DFT results

When U₃O₁₀H₂ (P1̄) is calculated with r²SCAN, the single-crystal elastic constant C44 is 20.7 GPa, the single-crystal elastic constant C55 is 42.5 GPa, the single-crystal elastic constant C66 is 44.6 GPa, the single-crystal elastic constant C14 is -11.4 GPa, the single-crystal elastic constant C15 is -2.1 GPa and the single-crystal elastic constant C16 is -10.5 GPa.

When Mn₂Te₂Se (R3̄m) is calculated with r2SCAN+rVV10, the single-crystal elastic constant C11 is 81.9 GPa, the single-crystal elastic constant C12 is 30.4 GPa, the single-crystal elastic constant C13 is 22.6 GPa, the single-crystal elastic constant C33 is 34.1 GPa, the single-crystal elastic constant C44 is 9.8 GPa and the single-crystal elastic constant C14 is -4.1 GPa.

When RhSi3P3 (P21) is calculated with r²SCAN, the single-crystal elastic constant C11 is 280 GPa, the single-crystal elastic constant C12 is 38.6 GPa, the single-crystal elastic constant C13 is 69.8 GPa, the single-crystal elastic constant C22 is 298 GPa, the single-crystal elastic constant C23 is 53.4 GPa and the single-crystal elastic constant C33 is 285 GPa.

When KScH2As2O8 (C2/c) is calculated with r²SCAN, the single-crystal elastic constant C46 is 2.4 GPa.

We ran r2SCAN+rVV10 on C₁₀H₁₂MnN₂O₆ (C2/c) and found that its single-crystal elastic constant C11 is 34.3 GPa, its single-crystal elastic constant C12 is 7.8 GPa, its single-crystal elastic constant C13 is 19.5 GPa, its single-crystal elastic constant C22 is 37.8 GPa, its single-crystal elastic constant C23 is 28.6 GPa and its single-crystal elastic constant C33 is 107 GPa.

When C₈H₂₄As₆BiN₂RbS₁₂ (R3̄) is calculated with r2SCAN+rVV10, the single-crystal elastic constant C15 is -0.4 GPa.

We ran r²SCAN on Pd₂CoLa₈ (C2/m) and found that its single-crystal elastic constant C44 is 18.8 GPa, its single-crystal elastic constant C55 is 15.6 GPa, its single-crystal elastic constant C66 is 10.1 GPa, its single-crystal elastic constant C15 is -3.0 GPa, its single-crystal elastic constant C25 is -1.9 GPa and its single-crystal elastic constant C35 is 2.3 GPa.

We ran r²SCAN on TiCr₃Ag₃S₈ (Cm) and found that its single-crystal elastic constant C46 is 8.6 GPa.

We ran r2SCAN+rVV10 on TiMgAg₂Se₄ (I4̄) and found that its single-crystal elastic constant C11 is 66.4 GPa, its single-crystal elastic constant C12 is 50.1 GPa, its single-crystal elastic constant C13 is 49.5 GPa, its single-crystal elastic constant C33 is 60.6 GPa, its single-crystal elastic constant C44 is 10.7 GPa and its single-crystal elastic constant C66 is 12.7 GPa.

When TaAgS₃ (Cmcm) is calculated with r²SCAN, the single-crystal elastic constant C44 is 50.9 GPa, the single-crystal elastic constant C55 is 57.7 GPa and the single-crystal elastic constant C66 is 10.1 GPa.

We ran r²SCAN on Sc8Cu2Au (C2/m) and found that its single-crystal elastic constant C46 is 1.7 GPa.

We ran r2SCAN+rVV10 on C₂₂H₂₈N₆O₈Zn (P1̄) and found that its single-crystal elastic constant C44 is 5.1 GPa, its single-crystal elastic constant C55 is 23.3 GPa, its single-crystal elastic constant C66 is 10.6 GPa, its single-crystal elastic constant C14 is -0.3 GPa, its single-crystal elastic constant C15 is 4.5 GPa and its single-crystal elastic constant C16 is -9.8 GPa.

When ZnIrNiTa (I4̄m2) is calculated with r²SCAN, the single-crystal elastic constant C11 is 273 GPa, the single-crystal elastic constant C12 is 226 GPa, the single-crystal elastic constant C13 is 200 GPa, the single-crystal elastic constant C33 is 372 GPa, the single-crystal elastic constant C44 is 114 GPa and the single-crystal elastic constant C66 is 160 GPa.

We ran r²SCAN on InPtCa (Pnma) and found that its single-crystal elastic constant C11 is 107 GPa, its single-crystal elastic constant C12 is 61.1 GPa, its single-crystal elastic constant C13 is 55.8 GPa, its single-crystal elastic constant C22 is 107 GPa, its single-crystal elastic constant C23 is 82.0 GPa and its single-crystal elastic constant C33 is 131 GPa.

We ran r²SCAN on Ga₄InPt₃Ca₂ (P4̄m2) and found that its single-crystal elastic constant C11 is 120 GPa, its single-crystal elastic constant C12 is 75.7 GPa, its single-crystal elastic constant C13 is 91.5 GPa, its single-crystal elastic constant C33 is 156 GPa, its single-crystal elastic constant C44 is 31.9 GPa and its single-crystal elastic constant C66 is 24.0 GPa.

We ran r²SCAN on Mg3NiPd2In3 (P-62m) and found that its single-crystal elastic constant C11 is 140 GPa, its single-crystal elastic constant C12 is 79.4 GPa, its single-crystal elastic constant C13 is 69.7 GPa, its single-crystal elastic constant C33 is 92.0 GPa and its single-crystal elastic constant C44 is 46.0 GPa.

We ran r²SCAN on Sn₂RhSc (Cmcm) and found that its single-crystal elastic constant C44 is 21.7 GPa, its single-crystal elastic constant C55 is 69.0 GPa and its single-crystal elastic constant C66 is 29.9 GPa.

When VBiBa₂O₆ (Cmc2₁) is calculated with r²SCAN, the single-crystal elastic constant C11 is 97.8 GPa, the single-crystal elastic constant C12 is 19.8 GPa, the single-crystal elastic constant C13 is 43.3 GPa, the single-crystal elastic constant C22 is 44.4 GPa, the single-crystal elastic constant C23 is 28.7 GPa and the single-crystal elastic constant C33 is 111 GPa.

We ran r²SCAN on Fe₁₁YSi (C2/m) and found that its single-crystal elastic constant C11 is 240 GPa, its single-crystal elastic constant C12 is 93.0 GPa, its single-crystal elastic constant C13 is 82.4 GPa, its single-crystal elastic constant C22 is 227 GPa, its single-crystal elastic constant C23 is 107 GPa and its single-crystal elastic constant C33 is 176 GPa.

We ran r²SCAN on Ag₄SF₄ (C2/m) and found that its single-crystal elastic constant C11 is 69.0 GPa, its single-crystal elastic constant C12 is 60.2 GPa, its single-crystal elastic constant C13 is 54.8 GPa, its single-crystal elastic constant C22 is 81.9 GPa, its single-crystal elastic constant C23 is 41.4 GPa and its single-crystal elastic constant C33 is 107 GPa.

We ran r2SCAN+rVV10 on zinc chloride (P4₂/nmc) and found that its single-crystal elastic constant C11 is 63.6 GPa, its single-crystal elastic constant C12 is 3.0 GPa, its single-crystal elastic constant C13 is 14.2 GPa, its single-crystal elastic constant C33 is 20.7 GPa, its single-crystal elastic constant C44 is 11.0 GPa and its single-crystal elastic constant C66 is 4.3 GPa.

We ran r²SCAN on triclinic CaGe₂O₅ and found that its single-crystal elastic constant C45 is 23.5 GPa, its single-crystal elastic constant C46 is 3.4 GPa and its single-crystal elastic constant C56 is 19.9 GPa.

We ran r2SCAN+rVV10 on HfAg₂Te₃ (C2/m) and found that its single-crystal elastic constant C11 is 86.2 GPa, its single-crystal elastic constant C12 is 29.5 GPa, its single-crystal elastic constant C13 is 19.5 GPa, its single-crystal elastic constant C22 is 75.8 GPa, its single-crystal elastic constant C23 is 31.1 GPa and its single-crystal elastic constant C33 is 66.0 GPa.

When Ir₃RhSi₄ (Pm) is calculated with r²SCAN, the single-crystal elastic constant C44 is 134 GPa, the single-crystal elastic constant C55 is 121 GPa, the single-crystal elastic constant C66 is 103 GPa, the single-crystal elastic constant C15 is 0.7 GPa, the single-crystal elastic constant C25 is -0.3 GPa and the single-crystal elastic constant C35 is 0.5 GPa.